Simulation summary

a mean-field microkinetic model on rev-vdW-DF2 (worse than guessing on published processes) predicts that thermal atomic layer deposition of ruthenium from Ru(acac)2(CO)2 and Si2H6 on the Ru(10-11) surface (doses: 10 Pa for 2 s then 100 Pa for 10 s, with 5 s purges, acac: acetylacetonate) (remark: this model missed its lab check; the precursor already loosens a ligand as it lands; the model has no sink for the precursor's carbon, so any that stays limits growth; no growth of Ru, with solid SiO2 favoured; that may be false, as this functional puts deposition too far uphill) has a net Ru gain per ALD cycle at a substrate temperature of 100 °C of 0.00 atoms/nm².